First-principles data

trigonal S5 Te1 Zr3 (P3m1), at 3 GPa by r2SCAN+D3(BJ) -> calculated bandgap energy 0.00 eV
tetragonal hafnium diantimonide (HfSb2) (P4/nmm), +4.5% shear strain between [110] and [001] by rMS-RPBEl -> calculated bandgap energy 0.00 eV
monoclinic nickel gallium sulfide (NiGa2S4) (C2/m), -3% uniaxial strain along [010] by LDA -> magnetic moment 0.00 μ_B/atom
monoclinic C1 N3 Zr4 (Pm) by HSE06 -> formation energy from the elements -1.29 eV atom⁻¹
orthorhombic Si3 Ti2 V1 (Amm2) by HSE06 -> bulk modulus B 162 GPa
monoclinic S2 Se1 Te1 Zn4 (Pm) by PET-MAD-S 1.6+D3(BJ) (machine-learned potential) -> formation energy from the elements -0.84 eV atom⁻¹
CuMgZnAlTe4 (I-4) by MACE-MPA-0 (machine-learned potential) -> bulk modulus B 44 GPa
tetragonal Ga2 La1 Mg1 (P4/mmm) by optPBE-vdW -> average volume per atom 23.9 Å³ per atom
tetragonal Al1 W4 (I4/m) by r2SCAN -> crystallographic density Dx 16.18 g/cm³, mean NN distance 2.686 angstrom, cell length a 7.015 angstrom, lattice constant c 3.180 angstrom, Al-site bond length averaged over the 8 nearest neighbours 2.778 angstrom
tetragonal In2 N4 Sc1 Y1 (P4mm) by PBEsol on HSE06 bands + SOC -> electron mobility along the stress direction at 300 K 0.001 cm²/Vs, 300 K hole mobility μp, avg. over crystal directions 70.46 cm²/Vs, basal-plane μp at 300 K 49.74 cm²/Vs, out-of-plane (c-axis) hole mobility at 300 K 111.9 cm²/Vs, 300 K mobility of holes in the loading direction 111.9 cm²/Vs, average hole mobility perpendicular to the stress at 300 K 49.74 cm²/Vs
monoclinic Cd3 O1 Se1 Te4 Zn3 (Cm) by PBEsol -> maximum zone-centre phonon frequency ω_max of the modelled cell 426.4 cm⁻¹
tetragonal ordered Cd0.75Zn0.25Te (P-4m2) by MS1 -> formation energy from the elements -0.44 eV atom⁻¹